First-principles data

- monoclinic hafnium oxide, (La_Hf + V_O) complex, charge 0, spin 1/2, on the O site with 3 Hf at a mean 2.08 Å, about C1 symmetry, nucleus: O with 3 Hf at 2.06 to 2.17 Å, 3.72 Å from the atom with the most spin: r²SCAN on HSE06 geometries quadrupole coupling eQVzz/h of ¹⁷O 1.41 MHz, net spin on the atom (in its Voronoi cell) 0.041 electrons
- alpha-quartz silica, (N_O + Cu_i) complex, charge -1, spin 1/2, about C1 symmetry, nucleus: O with 2 Si at 1.60 to 1.65 Å, 3.37 Å from the atom with the most spin: r²SCAN on HSE06 geometries (remark: this charge is never the stable one) quadrupole coupling eQVzz/h of ¹⁷O -5.09 MHz, net spin on the atom (in its Voronoi cell) 0.018 electrons